Calculations on a (010)-oriented monoclinic MgCdZn3Te5 surface [Cm] (4.4 Å thick) with HISS+SOC yield an ionization potential of 6.15 eV. With DFT-LDA, we obtain for TiMo4 [R-3m] a density of states within about 0.4 eV of the Fermi level of 0.601 states/eV per atom. With r2SCAN meta-GGA, we obtain for Pd substituting for Pt (4-fold site) in Ba2Pt3AuGa4 [P-4m2] (1 in 12) a lattice constant a of 4.570 Å, a lattice constant c of 10.29 Å, a mean distance from the doped site to its 4 nearest neighbours of 2.642 Å and a change in volume per atom of 0.072 %. Calculations on tetragonal HfZrNb2Si2 [I4mm] with PET-OMAD-S (machine-learned potential) (remark: without LO-TO splitting) yield a highest zone-center phonon frequency of 342 cm⁻¹.